Simulation summary

[r2SCAN+rVV10] RaGa2Te4 (space group I422, no. 97): calculated band gap = 0.88 eV
[HSE06 hybrid DFT] Ba3Hf2O5S2 (space group I4/mmm, no. 139): calculated band gap = 3.75 eV
[HSE06 hybrid DFT] Mg5SnO4(BO3)2 (space group C2/m, no. 12): calculated band gap = 5.91 eV
[HSE06 hybrid DFT] Ca2GeSe3 (space group Immm, no. 71): calculated band gap = 1.91 eV
[GW (G₀W₀@r2SCAN)] scheelite-type bismuth arsenate: calculated band gap = 4.89 eV
[r2SCAN meta-GGA] eakerite (Ca2Al2SnSi6O18(OH)2·2H2O): calculated band gap = 5.24 eV
[r2SCAN+rVV10] Sn2SiSe4 (space group P2_1/c, no. 14): calculated band gap = 1.49 eV
[HSE06 hybrid DFT] monoclinic Cr3Te4: calculated band gap = 0.00 eV
[HSE06 hybrid DFT] Ge3AsP2 (space group C2/m, no. 12): calculated band gap = 1.12 eV
[HSE06 hybrid DFT] Ag2GaSe3 (space group Cc, no. 9): calculated band gap = 0.00 eV
[HSE06 hybrid DFT] C2H4N8O2Zn (space group C2/c, no. 15): calculated band gap = 5.64 eV
[HSE06 hybrid DFT] K2Co(CO3)2·4H2O (space group P21/c): calculated band gap = 5.00 eV